transition-state theory on rev-vdW-DF2//r2SCAN+rVV10 gives the reaction O-H* + Hf(NMe2)4 → O-Hf(NMe2)3* + HNMe2 (Hf(NMe2)4 = tetrakis(dimethylamido)hafnium) at a full inhibitor layer of 1,2,4-triazole (bound by triazole + OH* → C2H2N3* + H2O; 4.2 per nm²), less one molecule per cell, on a-HfO₂ with an OH site density of 6.7 sites/nm² (lateral cell area 1.19 nm², under 10 Pa of gas) (remark: not checked against measurements; one patch of a glass that a learned potential made; the top may be a constrained point on the way into the layer; with estimated vibrations) a log10 of the net rate per site in s⁻¹ at 150 °C, for this reaction in the absence of competing ones of -4.7.